First-principles data

[HSE06] orthorhombic F₆KRb₂ [Amm2]: calculated smallest direct band-gap energy Eg,dir = 4.25 eV
[r2SCAN] hexagonal Bi₂FeHf₃Sc₃ [P6̄2m]: elastic anisotropy index Aᵁ = 0.16
[r2SCAN+rVV10] monoclinic SeSiTe [C2/m]: luminous transmittance of a 10 nm thick film = 72 %
[r2SCAN] BaAuF4 [I4/mcm]: main component Vzz of the EFG tensor at Au = 2.77 ×10²¹ V/m², electric field gradient asymmetry η at the gold nucleus = 0.34
[r2SCAN] Ba2CoN2 [I4/mmm]: electron DOS mass mde = 1.9 m₀, 300 K effective density of conduction-band states NC = 6.4e+19 cm^-3, energy offset of the next same-spin conduction band = 0.99 eV, hole effective mass mh* = 8.3 m₀, mdh* = 12 m₀, effective valence band density of states (300 K) = 1e+21 cm^-3
[r2SCAN] orthorhombic InLa₂Si [Amm2]: magnetic moment per atom = 0.01 μB per atom
[r2SCAN+rVV10] P213 CoSi(100) on Ia-3 In2O3(100) (remark: this method failed a lab check: work of separation): work of separation = 1.69 J/m2
[r2SCAN + spin-orbit coupling] hexagonal Fe₃Nb₂Sn [P6₃/mmc]: MCA constant = 1.22 MJ/m³, magnetocrystalline energy = 0.23 meV per magnetic atom